DFT results

AlAgPdHf (F-43m, #216), (110) surface plane, 9.1-Å-thick slab by r2SCAN+D3(BJ)-ATM+SOC (remark: doubtful: it includes the strain energy of another functional's geometry) → surface energy per unit area 1.70 J/m2
Bi5Se8 (F-43m, #216), (001) surface plane, 17.9-Å-thick slab by DFT (LDA) → surface energy per unit area 0.22 J/m2
MoTa3 (C2/m, #12), (100) surface plane, 9.2-Å-thick slab by DFT-r2SCAN → surface energy per unit area 2.68 J/m2
Pt2SrGe (P63/mmc, #194), (11-20) surface plane, 10.8-Å-thick slab by r2SCAN+D3(BJ)-ATM → surface energy per unit area 1.15 J/m2
ZrCoPt2 (I4/mmm), (100) surface, 5.8 Å film by DFT-HSE06 (remark: doubtful: it includes the strain energy of another functional's geometry) → surface energy per unit area 2.26 J/m2
BiInRh (F-43m, #216), (110) surface plane, 20.5-Å-thick slab by r2SCAN+SOC → surface energy per unit area 0.75 J/m2
La5PSb4 (I4/mmm, #139), (110) surface plane, 12.7-Å-thick slab by DFT-HSE06 (remark: doubtful: it includes the strain energy of another functional's geometry) → surface energy per unit area 0.50 J/m2
InGaP2 (Cm), (010) surface, 6.0 Å film by HISS (remark: doubtful: it includes the strain energy of another functional's geometry) → surface energy per unit area 0.88 J/m2
HgZn3STe3 (P3m1), (11-20) surface, 8.5 Å film by DFT-HSE06 (remark: doubtful: it includes the strain energy of another functional's geometry) → surface energy per unit area 0.08 J/m2
IrRu3Hf4 (I4/mmm, #139), (100) surface plane, 11.4-Å-thick slab by PET-OMAD-S (machine-learned potential) → surface energy per unit area 2.10 J/m2
AuW (Pm-3m, #221), (110) surface plane, 4.5-Å-thick slab by optB88-vdW (remark: doubtful: it includes the strain energy of another functional's geometry) → surface energy per unit area 1.46 J/m2
ScAgSe2 (P212121), (001) surface, 19.6 Å film by DFT-PBEsol → surface energy per unit area 0.48 J/m2
NbRuAu (Cmcm), (100) surface, 9.2 Å film by MACE-MPA-0 (machine-learned potential) → surface energy per unit area 1.73 J/m2
ZrNiBi (F-43m), (110) surface, 11.0 Å film by SCAN+rVV10 (remark: doubtful: it includes the strain energy of another functional's geometry) → surface energy per unit area 1.16 J/m2
Ca2BaBr6 (P-31m, #162), (11-20) surface plane, 7.4-Å-thick slab by PET-OMat-S (machine-learned potential) → surface energy per unit area 0.17 J/m2
Pb5Se2Te3 (Immm), (100) surface, 6.7 Å film by DFT-r2SCAN (remark: doubtful: the cells may differ in a second way, such as a distortion that only some of them made, so their differences needn't come from the stated change) → surface energy per unit area 0.43 J/m2
Ca5Zn4Ge (P4/mmm), (110) surface, 10.1 Å film by DFT-r2SCAN → surface energy per unit area 0.72 J/m2
SrCuBiS3 (P21/m), (010) surface, 7.9 Å film by vdW-DF2 (remark: doubtful: it includes the strain energy of another functional's geometry) → surface energy per unit area 0.55 J/m2
Al4NiPtRu2 (P4/mmm, #123), (110) surface plane, 10.6-Å-thick slab by rev-vdW-DF2 (remark: doubtful: it includes the strain energy of another functional's geometry) → surface energy per unit area 2.09 J/m2
ZnPd4Sc2Y (R-3m, #166), (11-20) surface plane, 4.6-Å-thick slab by DFT-HSE06 (remark: doubtful: it includes the strain energy of another functional's geometry) → surface energy per unit area 1.11 J/m2
In3Zr (I4/mmm, #139), (100) surface plane, 4.2-Å-thick slab by DFT (LDA) (remark: doubtful: it includes the strain energy of another functional's geometry) → surface energy per unit area 1.31 J/m2
SrMg2Rh2 (P4/mbm), (100) surface, 11.6 Å film by DFT-r2SCAN → surface energy per unit area 1.40 J/m2
AlGa8Pd6 (R-3, #148), (10-11) surface plane, 11.7-Å-thick slab by HISS (remark: doubtful: it includes the strain energy of another functional's geometry) → surface energy per unit area 1.37 J/m2
Ni3GeSe4 (I-42m, #121), (100) surface plane, 8.1-Å-thick slab by MACE-MPA-0 (machine-learned potential) → surface energy per unit area 0.63 J/m2
Ga5NP4 (Imm2), (100) surface, 7.4 Å film by DFT-PBEsol → surface energy per unit area 0.80 J/m2
MgYAlGe2 (P3m1), (11-20) surface, 6.4 Å film by DFT-PBEsol → surface energy per unit area 1.17 J/m2
BaNiO2 (Cmcm), (100) surface, 14.1 Å film by DFT-HSE06 (remark: doubtful: it includes the strain energy of another functional's geometry) → surface energy per unit area 1.29 J/m2
Ti6CoSe2 (P-62m), (10-10) surface, 5.9 Å film by SevenNet-l3i5 (machine-learned potential) → surface energy per unit area 0.82 J/m2
AlB2P2As (I-4m2), (100) surface, 3.4 Å film by DFT-r2SCAN → surface energy per unit area 0.77 J/m2
Bi2In3Ca (C2/c, #15), (001) surface plane, 17.9-Å-thick slab by DFT-HSE06 (remark: doubtful: it includes the strain energy of another functional's geometry) → surface energy per unit area 0.37 J/m2
AlZnNi4Hf2 (P-3m1, #164), (10-10) surface plane, 10.5-Å-thick slab by r2SCAN+rVV10 (remark: doubtful: it includes the strain energy of another functional's geometry) → surface energy per unit area 2.86 J/m2
CaScTaIr2 (I-4m2), (100) surface, 8.7 Å film by DFT-r2SCAN → surface energy per unit area 1.60 J/m2